formula, symmetry, case, theory, E_onset (α = 10 μm⁻¹) [eV], reflectance R at λ = 589 nm [%], real refractive index (589 nm), extinction coefficient κ (λ = 589 nm), real refractive index (193 nm), extinction coefficient κ (λ = 193 nm), observed
SrMg2As2, I4/mmm, -, LDA, 1.837, 44.98, 4.685, 1.318, 0.975, 2.089, -
double perovskite strontium aluminum niobate, -, -, r²SCAN, 4.218, 14.07, 2.201, 0.000, 1.522, 0.516, -
lithium niobate (LiNbO3), P4mm, -, SCAN, 4.013, 14.96, 2.262, 0.000, 1.301, 1.479, LiNbO3 (R3c): refractive index = 2.2 (at 1550 nm)
LiMg2NS, P4/mmm, -, r²SCAN, 3.784, 17.70, 2.453, 0.000, 2.599, 1.859, -
AlSb2O4Br, P4/mmm, -, r2SCAN+D4, 3.359, 20.11, 2.626, 0.021, 1.867, 2.088, -
SrMgAlNbO6, F-43m, -, mBJ, 4.793, 11.72, 2.041, 0.000, 1.499, 0.821, -
RbNa2OCl, P4/mbm, -, r²SCAN, 4.074, 8.180, 1.798, 0.063, 1.651, 0.471, -
CaHfIrAl, F-43m, -, B3PW91, 2.654, 42.43, 4.737, 0.000, 1.724, 3.008, -
Sr2HfS4, I4/mmm, on the lattice of Ba2HfS4, r2SCANh, 3.002, 20.58, 2.660, 0.010, 2.281, 1.375, -